Computed values

hydroxylated monoclinic ZrO2(001), with 7.5 bridging OH per nm², Zr atom (in C6H18N3Zr; bonded to 3 N, and to 3 O of the surface) of the adsorbed product of the step O-H* + Zr(NMe2)4 → O-Zr(NMe2)3* + HNMe2, coverage 0.93 per nm² by PBEsol ΔSCF on r2SCAN+rVV10 geometries (remark: its lab check passed, but had no case like this; its calibration, in a metal, may not carry over; the product may have lower forms; less sure for a transition metal in a compound) → BE(Zr 3d5/2) relative to E_vac of the surface prior to adsorption (single-line experimental calibration) 185.30 eV